Relaxed structures from a DFT study of interstitial W in Ge4Se3S (P-1)

They can include metastable forms and reference structures, such as a clean host or a free molecule. Learned potentials proposed many of the starting structures, and made any amorphous part.

A periodic cell (Ge32S8Se24W, charge +6), relaxed in HSE06 with forces of up to 0.17 eV/Å left:
65
Lattice="-11.7588 0.0165 -0.0215 3.5389 -2.9523 -10.8487 -3.7098 -11.5476 0.0072" pbc="T T T"
Ge -0.393 -13.336 -10.393
Ge -9.463 -10.268 -10.428
Ge -6.972 -7.667 -9.631
Ge -1.106 -7.699 -9.478
Ge 1.368 -4.799 -9.475
Ge -5.709 -13.375 -9.447
Ge -3.393 -10.479 -9.391
Se -9.484 -7.978 -9.352
Ge -4.548 -4.906 -9.378
Se -2.66 -13.787 -9.3
Se -8.529 -13.668 -9.285
Se -3.616 -7.929 -9.271
Se -1.143 -5.182 -9.278
Se -7.024 -5.122 -9.299
Se -5.902 -10.9 -9.245
Se -11.493 -11.189 -9.064
W -9.812 -12.529 -7.736
S -8.775 -10.677 -7.074
Se -6.535 -7.95 -7.086
S -9.943 -5.216 -7.131
S -3.107 -10.873 -6.992
S -4.086 -5.081 -7.049
Se -7.867 -2.366 -6.958
Se -1.801 -2.232 -6.992
Se -0.684 -7.976 -6.947
Ge -6.326 -10.456 -6.777
Ge -9.897 -7.627 -6.793
Ge -4.046 -7.487 -6.787
Ge -7.584 -4.98 -6.827
Ge -1.683 -4.767 -6.809
Ge -2.98 -13.305 -6.735
Ge -0.902 -10.388 -6.116
Ge -5.16 -1.826 -5.371
Ge -1.854 -6.988 -4.506
Ge -4.432 -9.793 -4.289
Ge -10.181 -9.61 -4.156
Ge -7.94 -6.83 -4.166
Ge -11.222 -4.035 -4.221
Ge -8.985 -1.306 -4.211
S -2.013 -9.427 -3.987
Se -11.152 -6.581 -3.955
Se -4.377 -12.328 -3.945
Se -5.359 -6.386 -3.913
Ge -5.123 -3.967 -3.901
Ge -3.037 -1.404 -3.902
S -7.827 -9.263 -3.836
S -8.853 -3.662 -3.802
Se -10.236 -12.208 -3.69
S -2.832 -3.705 -3.601
Se -9.43 -0.733 -1.758
Se -10.763 -9.404 -1.686
Se -4.962 -9.24 -1.718
Se -2.483 -6.49 -1.686
Se -11.704 -3.673 -1.687
Ge -13.25 -9.778 -1.615
Se -8.31 -6.472 -1.646
Se -5.894 -3.598 -1.621
Se -3.529 -0.654 -1.62
Ge -7.501 -9.612 -1.481
Ge -10.796 -6.86 -1.456
Ge -8.483 -3.938 -1.427
Ge -0.131 -1.198 -1.402
Ge -5.005 -6.69 -1.347
Ge -2.411 -3.998 -1.152
Ge -5.958 -1.116 -1.121

A periodic cell (Ge32S8Se24W, charge +4), relaxed in HSE06:
65
Lattice="-11.7588 0.0165 -0.0215 3.5389 -2.9523 -10.8487 -3.7098 -11.5476 0.0072" pbc="T T T"
Ge -4.926 -4.467 -10.346
Ge -0.274 -13.317 -9.812
Ge -6.047 -13.45 -9.465
Ge -3.488 -10.531 -9.538
Ge -1.034 -7.654 -9.492
Ge -9.299 -10.646 -9.405
Ge -6.865 -7.547 -9.431
Ge 1.374 -4.755 -9.403
Se -2.701 -13.775 -9.292
Se -3.552 -7.991 -9.29
Se -6.012 -10.895 -9.249
Se -0.11 -10.858 -9.241
Se -9.367 -8.076 -9.197
Se -1.131 -5.136 -9.165
Se -8.617 -13.89 -8.985
Se -6.929 -4.976 -8.942
S -3.087 -10.863 -7.162
S -3.977 -5.202 -7.107
Se -6.477 -7.978 -6.994
Se -0.634 -8.011 -6.997
S -10.025 -5.211 -6.968
Se -7.889 -2.167 -7.029
Se -1.856 -2.197 -7.01
S -8.726 -10.926 -6.922
W -5.713 -3.687 -6.944
Ge -3.07 -13.258 -6.825
Ge -0.723 -10.516 -6.801
Ge -3.985 -7.63 -6.805
Ge -6.332 -10.499 -6.747
Ge -9.864 -7.649 -6.72
Ge -1.629 -4.716 -6.669
Ge -8.052 -4.492 -6.086
Ge -8.665 -12.976 -5.898
Ge -12.598 -12.745 -4.827
Ge -5.148 -4.192 -4.36
Ge -10.248 -9.53 -4.18
Ge -7.849 -6.887 -4.153
Ge 0.324 -4.058 -4.208
Ge -4.375 -9.72 -4.118
Ge -2.012 -6.995 -4.137
S -8.974 -3.607 -4.05
Ge -3.025 -1.292 -4.093
Se -10.209 -12.161 -4.037
Se -4.343 -12.313 -3.9
Se -5.299 -6.584 -3.864
S -2.007 -9.403 -3.773
S -7.855 -9.239 -3.822
Se -11.251 -6.551 -3.848
S -2.924 -3.642 -3.834
Se -5.906 -3.613 -2.068
Se -3.617 -0.672 -1.765
Se -10.796 -9.393 -1.669
Se -8.324 -6.458 -1.688
Se -11.736 -3.625 -1.695
Se -9.526 -0.664 -1.748
Se -4.922 -9.351 -1.594
Se -2.403 -6.509 -1.608
Ge -8.393 -3.962 -1.636
Ge -6.069 -1.134 -1.565
Ge -13.324 -9.675 -1.443
Ge -7.465 -9.64 -1.44
Ge -0.223 -1.131 -1.362
Ge -10.856 -6.846 -1.339
Ge -4.906 -6.795 -1.267
Ge -2.479 -4.012 -1.339

A periodic cell (Ge32S8Se24W, charge +4, net moment 2 μB), relaxed in HSE06:
65
Lattice="-11.7588 0.0165 -0.0215 3.5389 -2.9523 -10.8487 -3.7098 -11.5476 0.0072" pbc="T T T"
Ge -4.925 -4.484 -10.274
Ge -11.881 -13.36 -9.575
Ge -6.086 -13.46 -9.469
Ge -3.497 -10.529 -9.545
Ge -1.043 -7.642 -9.525
Ge -9.299 -10.669 -9.408
Ge -6.892 -7.494 -9.433
Ge 1.468 -4.793 -9.359
Se -2.608 -13.814 -9.284
Se -6.024 -10.893 -9.267
Se -0.108 -10.858 -9.265
Se -3.56 -7.993 -9.315
Se -9.384 -8.076 -9.22
Se -1.059 -5.127 -9.211
Se -8.613 -13.891 -8.959
Se -6.978 -4.94 -8.918
S -3.091 -10.873 -7.179
S -3.967 -5.2 -7.212
Se -6.478 -7.955 -7.01
Se -0.673 -7.989 -7.02
Se -1.832 -2.193 -7.03
Se -7.777 -2.095 -7.033
Ge -3.053 -13.27 -6.86
S -8.742 -10.901 -6.93
S -9.955 -5.248 -6.9
Ge -6.341 -10.481 -6.774
Ge -0.727 -10.499 -6.831
Ge -9.905 -7.689 -6.758
Ge -3.97 -7.597 -6.815
W -5.818 -3.695 -6.842
Ge -1.658 -4.725 -6.738
Ge -8.738 -12.908 -5.827
Ge -7.971 -4.881 -5.796
Ge -12.649 -12.769 -4.905
Ge -5.151 -4.183 -4.318
Ge -4.372 -9.731 -4.189
Ge -10.342 -9.464 -4.207
Ge -1.994 -7.044 -4.2
Ge 0.319 -4.072 -4.238
Ge -3.044 -1.294 -4.103
Se -10.264 -12.098 -4.014
Ge -7.739 -6.848 -4.049
S -8.983 -3.6 -4.049
Se -4.373 -12.323 -3.915
S -7.906 -9.14 -3.909
Se -11.241 -6.565 -3.857
S -1.998 -9.437 -3.793
Se -5.266 -6.582 -3.831
S -2.938 -3.63 -3.821
Se -5.927 -3.574 -2.045
Se -3.632 -0.61 -1.807
Se -10.812 -9.382 -1.681
Se -4.915 -9.375 -1.681
Se -2.383 -6.533 -1.656
Se -8.342 -6.404 -1.712
Se -11.745 -3.632 -1.723
Se -9.533 -0.683 -1.732
Ge -8.423 -3.881 -1.631
Ge -6.085 -1.076 -1.552
Ge -7.441 -9.586 -1.499
Ge -13.351 -9.703 -1.441
Ge -10.904 -6.847 -1.355
Ge -0.23 -1.125 -1.36
Ge -2.464 -4.047 -1.309
Ge -4.866 -6.867 -1.223

A periodic cell (Ge32S8Se24W, charge +2), relaxed in HSE06:
65
Lattice="-11.7588 0.0165 -0.0215 3.5389 -2.9523 -10.8487 -3.7098 -11.5476 0.0072" pbc="T T T"
Ge -4.862 -4.525 -10.563
Ge -11.94 -13.396 -9.611
Ge -5.983 -13.42 -9.507
Ge -3.453 -10.515 -9.477
Ge -6.87 -7.554 -9.461
Ge -1.077 -7.63 -9.485
Ge 1.288 -4.748 -9.473
Ge -9.293 -10.637 -9.432
Se -2.674 -13.768 -9.272
Se -8.552 -13.939 -9.245
Se -5.981 -10.87 -9.243
Se -0.08 -10.892 -9.208
Se -9.372 -8.087 -9.202
Se -3.573 -7.987 -9.164
Se -6.892 -4.951 -9.17
Se -1.196 -5.109 -9.128
W -5.713 -3.642 -7.248
S -3.027 -10.907 -7.106
S -8.739 -10.936 -6.97
Se -0.634 -8 -6.994
Se -6.511 -7.933 -6.992
S -10.01 -5.213 -7.05
S -4.026 -5.162 -6.991
Se -7.9 -2.156 -7
Se -1.888 -2.151 -7.027
Ge -3.051 -13.301 -6.775
Ge -6.353 -10.47 -6.744
Ge -0.655 -10.524 -6.745
Ge -9.876 -7.629 -6.721
Ge -4.024 -7.593 -6.67
Ge -1.663 -4.647 -6.61
Ge -8.659 -13.087 -6.173
Ge -7.955 -4.55 -6.242
Ge -8.844 -1.294 -4.526
Ge -10.186 -9.74 -4.174
Ge -11.302 -4.029 -4.193
Ge -4.386 -9.71 -4.104
Ge -7.857 -6.972 -4.117
Ge -2.016 -6.937 -4.123
Ge -5.403 -4.017 -4.116
Ge -3.061 -1.232 -4.103
Se -10.104 -12.364 -3.959
S -8.813 -3.681 -3.951
Se -4.306 -12.293 -3.91
Se -11.237 -6.545 -3.851
S -7.825 -9.365 -3.784
S -2.007 -9.346 -3.797
Se -5.347 -6.56 -3.835
S -3.012 -3.598 -3.823
Se -9.495 -0.654 -1.876
Se -10.776 -9.402 -1.684
Se -11.769 -3.606 -1.693
Se -3.522 -0.716 -1.656
Se -4.884 -9.39 -1.591
Se -8.303 -6.529 -1.625
Se -2.434 -6.485 -1.618
Se -5.891 -3.639 -1.562
Ge -13.301 -9.655 -1.482
Ge -8.362 -4.017 -1.453
Ge -7.405 -9.703 -1.397
Ge -10.829 -6.865 -1.35
Ge -2.528 -3.963 -1.418
Ge -5.986 -1.155 -1.368
Ge -0.217 -1.099 -1.414
Ge -4.938 -6.846 -1.311

A periodic cell (Ge32S8Se24W, charge +2, net moment 4 μB), relaxed in HSE06:
65
Lattice="-11.7588 0.0165 -0.0215 3.5389 -2.9523 -10.8487 -3.7098 -11.5476 0.0072" pbc="T T T"
Ge -11.787 -13.377 -9.571
Ge -5.95 -13.394 -9.487
Ge -1.085 -7.673 -9.52
Ge -6.983 -7.633 -9.491
Ge -3.444 -10.562 -9.422
Ge -9.366 -10.507 -9.44
Ge 1.323 -4.806 -9.399
Ge -4.563 -4.765 -9.293
Se -2.515 -13.793 -9.221
Se -0.119 -10.875 -9.181
Se -9.472 -7.991 -9.155
Se -3.589 -8.027 -9.201
Se -1.211 -5.131 -9.189
Se -5.986 -10.907 -9.147
Se -7.061 -5.09 -9.105
Se -8.383 -13.8 -8.885
S -3.001 -10.92 -7.057
S -8.922 -10.872 -6.979
Se -0.712 -7.959 -7.01
Se -6.542 -7.933 -6.978
S -10.172 -5.084 -7.028
Se -1.584 -2.309 -6.995
Se -7.687 -2.172 -6.981
S -3.976 -5.259 -6.933
Ge -2.784 -13.312 -6.718
Ge -0.64 -10.491 -6.685
Ge -6.56 -10.445 -6.726
Ge -3.989 -7.726 -6.675
Ge -9.99 -7.476 -6.655
Ge -7.688 -4.705 -6.681
Ge -1.446 -4.886 -6.63
Ge -9.02 -13.176 -6.531
Ge -5.456 -4.495 -5.167
Ge -6.298 -12.567 -5.012
Ge -4.286 -9.699 -4.106
Ge -10.276 -9.633 -4.078
Ge -7.964 -6.916 -4.113
Ge -11.344 -3.91 -4.059
Ge -9.078 -1.15 -4.115
Ge -2.058 -6.889 -4.023
W -4.655 -2.283 -4.007
Se -5.43 -6.586 -3.902
Se -4.168 -12.235 -3.826
S -7.902 -9.315 -3.822
S -1.937 -9.317 -3.755
Se -11.295 -6.46 -3.802
S -2.778 -3.758 -3.813
S -8.919 -3.541 -3.844
Se -10.311 -12.174 -3.608
Se -5.771 -3.48 -1.913
Se -3.644 -0.816 -1.92
Se -10.785 -9.298 -1.585
Se -4.926 -9.345 -1.641
Se -8.317 -6.418 -1.626
Se -11.733 -3.579 -1.565
Se -9.484 -0.653 -1.602
Ge -7.445 -9.812 -1.516
Se -2.433 -6.512 -1.53
Ge -8.341 -3.855 -1.544
Ge -13.318 -9.651 -1.421
Ge -2.533 -3.942 -1.447
Ge -10.827 -6.761 -1.304
Ge -4.941 -6.795 -1.299
Ge -0.202 -1.09 -1.253
Ge -5.958 -1.14 -1.049

A periodic cell (Ge32S8Se24W, net moment 2 μB), relaxed in HSE06 with forces of up to 0.12 eV/Å left:
65
Lattice="-11.7588 0.0165 -0.0215 3.5389 -2.9523 -10.8487 -3.7098 -11.5476 0.0072" pbc="T T T"
Ge -1.118 -7.712 -9.559
Ge -11.71 -13.435 -9.501
Ge -6.997 -7.556 -9.465
Ge -5.929 -13.442 -9.444
Ge -3.46 -10.579 -9.428
Ge -9.331 -10.468 -9.395
Ge 1.283 -4.831 -9.403
Se -1.267 -5.183 -9.273
Ge -4.538 -4.766 -9.26
Se -2.46 -13.799 -9.243
Se -0.07 -10.91 -9.171
Se -3.622 -8.048 -9.209
Se -5.974 -10.947 -9.089
Se -9.49 -7.944 -9.137
Se -7.042 -5.034 -9.079
Se -8.348 -13.79 -8.808
S -2.972 -10.944 -7.073
S -8.902 -10.842 -6.951
Se -0.744 -8.005 -7.036
Se -6.591 -7.83 -6.963
S -3.956 -5.269 -6.966
S 1.27 -5.043 -7.018
Se -1.463 -2.403 -7.015
Se -7.645 -2.215 -6.936
Ge -2.709 -13.337 -6.744
Ge -0.622 -10.521 -6.695
Ge -6.54 -10.438 -6.652
Ge -4.052 -7.67 -6.682
Ge -1.234 -4.995 -6.692
Ge -10.056 -7.361 -6.645
Ge -7.612 -4.813 -6.578
Ge -9.001 -13.152 -6.437
Ge -5.429 -4.376 -5.286
Ge -6.33 -12.665 -5.132
Ge -9.002 -1.166 -4.164
Ge -10.239 -9.69 -4.105
Ge -4.338 -9.678 -4.121
Ge -7.929 -6.936 -4.11
W -4.597 -2.276 -4.081
Ge -2.111 -6.825 -4.022
Ge 0.374 -3.892 -4.019
Se -4.227 -12.228 -3.903
Se -5.415 -6.52 -3.919
S -7.865 -9.357 -3.808
S -1.988 -9.284 -3.777
Se -11.334 -6.423 -3.803
S -8.933 -3.557 -3.841
S -2.754 -3.768 -3.722
Se -10.261 -12.196 -3.525
Se -5.79 -3.443 -1.939
Se -3.677 -0.842 -1.884
Se -9.513 -0.633 -1.667
Se -10.801 -9.295 -1.619
Se -4.927 -9.345 -1.649
Se -8.319 -6.42 -1.622
Se -11.748 -3.559 -1.553
Ge -7.435 -9.852 -1.497
Ge -13.341 -9.64 -1.462
Se -2.453 -6.508 -1.514
Ge -8.328 -3.845 -1.544
Ge -4.966 -6.776 -1.359
Ge -2.564 -3.927 -1.394
Ge -10.829 -6.765 -1.316
Ge -0.24 -1.061 -1.334
Ge -5.989 -1.137 -0.954

A periodic cell (Ge32S8Se24W, charge -2, net moment 2 μB), relaxed in HSE06 with forces of up to 0.10 eV/Å left:
65
Lattice="-11.7588 0.0165 -0.0215 3.5389 -2.9523 -10.8487 -3.7098 -11.5476 0.0072" pbc="T T T"
Ge -5.899 -13.497 -9.562
Ge -1.139 -7.728 -9.534
Ge -11.634 -13.402 -9.402
Ge -3.448 -10.62 -9.394
Ge -6.995 -7.436 -9.425
Ge 1.286 -4.821 -9.387
Ge -4.557 -4.707 -9.394
Ge -9.252 -10.425 -9.272
Se -1.272 -5.2 -9.277
Se -2.415 -13.79 -9.245
Se -0.008 -10.846 -9.184
Se -3.644 -8.084 -9.192
Se -8.315 -13.783 -9.113
Se -5.93 -11.025 -9.06
Se -9.484 -7.879 -9.136
Se -7.08 -4.906 -9.147
S -2.91 -10.976 -7.055
Se -1.482 -2.441 -7.073
Se -0.739 -8.011 -7.019
S -3.962 -5.178 -7.029
S 1.259 -5.007 -7.011
S -8.861 -10.745 -6.881
Se -6.643 -7.524 -6.921
Se -7.684 -2.115 -6.897
Ge -2.693 -13.38 -6.746
Ge -12.307 -10.539 -6.736
Ge -4.118 -7.561 -6.698
Ge -10.053 -7.33 -6.657
Ge -1.254 -4.972 -6.698
Ge -6.441 -10.482 -6.58
Ge -7.542 -5.079 -6.624
Ge -8.985 -13.143 -6.445
Ge -5.449 -4.357 -5.325
Ge -6.431 -12.671 -5.234
Ge -10.215 -9.712 -4.153
Ge -9.024 -1.184 -4.163
Ge -4.327 -9.691 -4.124
Ge -7.901 -6.963 -4.093
Ge -2.121 -6.847 -4.007
Ge 0.309 -3.882 -4.001
W -4.591 -2.315 -4.039
Se -4.29 -12.242 -3.928
Se -5.408 -6.512 -3.888
S -7.839 -9.381 -3.804
Se -11.352 -6.415 -3.786
S -8.983 -3.556 -3.806
S -1.975 -9.314 -3.746
S -2.775 -3.837 -3.666
Se -10.265 -12.213 -3.543
Se -5.841 -3.472 -1.912
Se -3.681 -0.861 -1.852
Se -9.535 -0.656 -1.667
Se -4.917 -9.371 -1.638
Se -10.773 -9.312 -1.646
Se -8.334 -6.429 -1.62
Ge -7.427 -9.874 -1.477
Se -2.447 -6.564 -1.491
Ge -8.364 -3.84 -1.512
Se -11.789 -3.568 -1.531
Ge -13.309 -9.671 -1.421
Ge -2.605 -3.991 -1.364
Ge -0.288 -1.063 -1.379
Ge -10.839 -6.795 -1.307
Ge -4.96 -6.809 -1.339
Ge -6.012 -1.147 -0.962

A periodic cell (Ge32S8Se24W, charge -2), relaxed in HSE06 with forces of up to 0.11 eV/Å left:
65
Lattice="-11.7588 0.0165 -0.0215 3.5389 -2.9523 -10.8487 -3.7098 -11.5476 0.0072" pbc="T T T"
Ge -5.916 -13.49 -9.456
Ge -11.68 -13.379 -9.475
Ge -1.128 -7.734 -9.53
Ge -3.447 -10.607 -9.398
Ge -6.999 -7.438 -9.427
Ge 1.294 -4.817 -9.395
Se -2.451 -13.786 -9.252
Ge -9.275 -10.415 -9.335
Se -1.262 -5.203 -9.292
Ge -4.565 -4.705 -9.303
Se -0.028 -10.829 -9.205
Se -3.639 -8.077 -9.19
Se -9.487 -7.881 -9.13
Se -7.089 -4.91 -9.116
Se -5.931 -11.021 -9.033
Se -8.345 -13.76 -8.813
S -2.913 -10.968 -7.058
Se -0.737 -8.005 -7.016
S -3.947 -5.219 -7.013
S 1.265 -5.005 -7.021
Se -1.47 -2.441 -7.043
Se -7.691 -2.1 -6.971
S -8.847 -10.801 -6.935
Se -6.642 -7.526 -6.916
Ge -2.7 -13.37 -6.741
Ge -12.309 -10.54 -6.742
Ge -4.114 -7.593 -6.68
Ge -1.228 -4.999 -6.717
Ge -10.045 -7.323 -6.64
Ge -7.534 -5.123 -6.591
Ge -6.442 -10.478 -6.548
Ge -9.083 -13.122 -6.39
Ge -5.455 -4.32 -5.328
Ge -6.45 -12.672 -5.222
W -4.61 -2.307 -4.15
Ge -9.029 -1.167 -4.151
Ge -10.223 -9.716 -4.127
Ge -4.316 -9.711 -4.112
Ge -7.873 -6.967 -4.075
Ge -2.152 -6.785 -4.014
Ge 0.292 -3.859 -3.985
Se -4.26 -12.269 -3.916
Se -5.388 -6.529 -3.862
S -7.843 -9.391 -3.803
S -1.974 -9.304 -3.76
Se -11.361 -6.401 -3.798
S -8.972 -3.539 -3.816
S -2.739 -3.898 -3.71
Se -10.254 -12.228 -3.575
Se -5.811 -3.46 -1.97
Se -3.682 -0.879 -1.93
Se -9.51 -0.649 -1.656
Se -4.907 -9.402 -1.63
Se -10.791 -9.294 -1.634
Se -8.329 -6.422 -1.621
Ge -7.42 -9.904 -1.498
Ge -13.337 -9.65 -1.462
Se -2.437 -6.565 -1.49
Ge -8.343 -3.83 -1.545
Se -11.749 -3.577 -1.515
Ge -2.594 -3.969 -1.43
Ge -0.259 -1.072 -1.383
Ge -10.844 -6.765 -1.33
Ge -4.952 -6.834 -1.337
Ge -6.007 -1.146 -1.01

A periodic cell (Ge32S8Se24W, charge -1, net moment 1 μB), relaxed in HSE06:
65
Lattice="-11.7588 0.0165 -0.0215 3.5389 -2.9523 -10.8487 -3.7098 -11.5476 0.0072" pbc="T T T"
Ge -5.967 -13.444 -9.6
Ge -1.124 -7.709 -9.543
Ge -11.674 -13.442 -9.437
Ge -3.48 -10.597 -9.406
Ge -6.99 -7.534 -9.449
Ge 1.281 -4.827 -9.387
Ge -4.53 -4.745 -9.374
Ge -9.305 -10.451 -9.308
Se -1.271 -5.179 -9.26
Se -2.44 -13.795 -9.238
Se -0.053 -10.908 -9.163
Se -3.624 -8.061 -9.202
Se -8.349 -13.804 -9.113
Se -5.994 -10.951 -9.091
Se -9.489 -7.909 -9.144
Se -7.036 -5.012 -9.111
S -2.959 -10.952 -7.06
Se -1.504 -2.395 -7.072
Se -0.733 -8.012 -7.025
S -3.972 -5.21 -7.006
S 1.262 -5.027 -7.007
S -8.943 -10.745 -6.902
Se -6.598 -7.781 -6.949
Se -7.625 -2.21 -6.901
Ge -2.72 -13.353 -6.745
Ge -12.362 -10.517 -6.718
Ge -4.067 -7.609 -6.689
Ge -10.043 -7.345 -6.657
Ge -1.274 -4.962 -6.683
Ge -6.568 -10.455 -6.644
Ge -7.588 -4.836 -6.603
Ge -8.901 -13.165 -6.435
Ge -5.432 -4.365 -5.278
Ge -6.344 -12.721 -5.175
Ge -9.003 -1.185 -4.172
Ge -10.237 -9.697 -4.121
Ge -4.333 -9.683 -4.128
Ge -7.925 -6.945 -4.111
Ge -2.112 -6.835 -4.002
Ge 0.347 -3.889 -4.012
W -4.586 -2.302 -4.007
Se -4.23 -12.233 -3.916
Se -5.41 -6.528 -3.918
S -7.867 -9.363 -3.804
S -1.988 -9.294 -3.751
Se -11.342 -6.417 -3.786
S -8.949 -3.566 -3.827
S -2.74 -3.791 -3.661
Se -10.257 -12.203 -3.527
Se -5.817 -3.466 -1.911
Se -3.659 -0.832 -1.843
Se -9.51 -0.651 -1.671
Se -10.779 -9.3 -1.621
Se -4.922 -9.346 -1.65
Se -8.327 -6.424 -1.62
Ge -7.429 -9.842 -1.482
Se -2.455 -6.541 -1.492
Ge -8.347 -3.843 -1.524
Se -11.75 -3.562 -1.538
Ge -13.316 -9.666 -1.423
Ge -4.971 -6.782 -1.359
Ge -10.832 -6.773 -1.299
Ge -2.559 -3.964 -1.349
Ge -0.244 -1.062 -1.35
Ge -5.993 -1.136 -0.968

A periodic cell (Ge32S8Se24W, charge +1, net moment 3 μB), relaxed in HSE06:
65
Lattice="-11.7588 0.0165 -0.0215 3.5389 -2.9523 -10.8487 -3.7098 -11.5476 0.0072" pbc="T T T"
Ge -1.135 -7.691 -9.557
Ge -11.749 -13.418 -9.516
Ge -7.014 -7.577 -9.473
Ge -5.931 -13.419 -9.445
Ge -3.455 -10.563 -9.432
Ge -9.358 -10.475 -9.411
Ge 1.247 -4.809 -9.408
Se -1.305 -5.151 -9.281
Ge -4.57 -4.786 -9.262
Se -2.497 -13.784 -9.238
Se -0.096 -10.902 -9.165
Se -3.63 -8.034 -9.209
Se -5.982 -10.931 -9.137
Se -9.501 -7.954 -9.136
Se -7.064 -5.061 -9.055
Se -8.365 -13.796 -8.861
S -3.002 -10.922 -7.067
S -8.899 -10.862 -6.952
Se -0.768 -7.981 -7.037
Se -6.585 -7.895 -6.967
S -4.005 -5.25 -6.953
S 1.23 -5.028 -7.025
Se -1.527 -2.357 -6.987
Se -7.652 -2.199 -6.933
Ge -2.759 -13.313 -6.739
Ge -0.649 -10.498 -6.686
Ge -6.534 -10.429 -6.705
Ge -4.039 -7.671 -6.676
Ge -1.281 -4.969 -6.685
Ge -10.083 -7.345 -6.648
Ge -7.689 -4.775 -6.562
Ge -9.005 -13.166 -6.519
Ge -5.498 -4.452 -5.255
Ge -6.274 -12.58 -5.045
Ge -9.02 -1.173 -4.162
Ge -10.233 -9.663 -4.102
Ge -4.306 -9.679 -4.105
Ge -7.934 -6.939 -4.099
Ge -2.091 -6.84 -4.017
Ge 0.403 -3.902 -4.02
W -4.597 -2.318 -4.049
Se -5.415 -6.551 -3.908
S -8.912 -3.566 -3.854
Se -4.167 -12.223 -3.84
S -7.863 -9.351 -3.808
S -1.962 -9.289 -3.767
Se -11.315 -6.436 -3.808
S -2.724 -3.768 -3.762
Se -10.258 -12.199 -3.634
Se -5.745 -3.495 -1.939
Se -3.618 -0.848 -1.9
Se -10.773 -9.306 -1.612
Se -4.91 -9.337 -1.636
Se -8.314 -6.424 -1.614
Ge -8.317 -3.856 -1.553
Se -9.46 -0.644 -1.643
Ge -7.419 -9.844 -1.498
Ge -13.308 -9.65 -1.451
Se -2.439 -6.509 -1.513
Se -11.702 -3.572 -1.549
Ge -2.51 -3.931 -1.413
Ge -10.824 -6.774 -1.313
Ge -4.95 -6.774 -1.329
Ge -0.172 -1.076 -1.265
Ge -5.925 -1.182 -1.005

A periodic cell (Ge32S8Se24W, charge +5, net moment 1 μB), relaxed in DD-RSH-CAM:
65
Lattice="-11.7588 0.0165 -0.0215 3.5389 -2.9523 -10.8487 -3.7098 -11.5476 0.0072" pbc="T T T"
Ge -4.937 -4.463 -10.353
Ge -0.282 -13.246 -10.029
Ge -6.025 -13.475 -9.465
Ge -3.499 -10.521 -9.519
Ge -1.049 -7.64 -9.508
Ge -9.316 -10.643 -9.443
Ge -6.884 -7.535 -9.442
Ge 1.437 -4.767 -9.378
Se -2.654 -13.795 -9.308
Se -0.127 -10.82 -9.298
Se -3.571 -7.975 -9.273
Se -6.022 -10.911 -9.247
Se -9.382 -8.064 -9.22
Se -1.094 -5.123 -9.167
Se -8.589 -13.912 -8.975
Se -6.949 -4.96 -8.946
S -3.084 -10.865 -7.152
S -3.991 -5.204 -7.133
Se -6.494 -7.978 -7
Se -0.652 -8.009 -7.012
Se -1.804 -2.19 -7.007
Se -7.77 -2.129 -7.007
S -8.778 -10.893 -6.947
S -9.984 -5.231 -6.923
W -5.772 -3.72 -6.948
Ge -3.012 -13.261 -6.84
Ge -0.707 -10.53 -6.829
Ge -3.999 -7.647 -6.77
Ge -6.378 -10.512 -6.746
Ge -9.889 -7.676 -6.738
Ge -1.623 -4.707 -6.682
Ge -8.8 -12.912 -5.872
Ge -7.994 -4.801 -5.869
Ge -12.603 -12.801 -4.854
Ge -5.161 -4.184 -4.326
Ge -4.337 -9.754 -4.165
Ge -10.307 -9.473 -4.19
Ge -2 -7.025 -4.175
Ge 0.332 -4.076 -4.232
Ge -7.78 -6.864 -4.077
Ge -3.041 -1.271 -4.131
Se -10.244 -12.109 -3.983
S -8.964 -3.614 -4.035
Se -4.335 -12.328 -3.911
S -7.885 -9.178 -3.853
S -1.978 -9.433 -3.796
Se -11.245 -6.566 -3.835
Se -5.287 -6.586 -3.833
S -2.941 -3.628 -3.846
Se -5.92 -3.592 -2.037
Se -9.515 -0.68 -1.763
Se -3.602 -0.636 -1.776
Se -10.798 -9.385 -1.652
Se -8.338 -6.429 -1.685
Se -11.739 -3.633 -1.716
Se -4.928 -9.344 -1.61
Se -2.391 -6.514 -1.63
Ge -8.411 -3.921 -1.601
Ge -13.324 -9.692 -1.455
Ge -6.047 -1.108 -1.515
Ge -7.487 -9.615 -1.435
Ge -0.219 -1.139 -1.371
Ge -10.888 -6.842 -1.312
Ge -2.482 -4.019 -1.328
Ge -4.879 -6.79 -1.189
